polar o-HfO2 with 12.5% of the cations replaced by Al and 3.12% of the O sites left vacant as compensation, (001) layer under equibiaxial strain of -2%, one Hf28Al4O62 special quasi-random cell, domain-wall-free polarization reversal through the tetragonal phase by r2SCAN+rVV10 (remark: not checked against measurements; a more distorted form of the stress-free polar phase is lower) => relative energy of the reversed state (initial state = 0, dopants not redistributed) 17.5 meV per formula unit, Ps along c (ΔP/2) 39.7 μC/cm2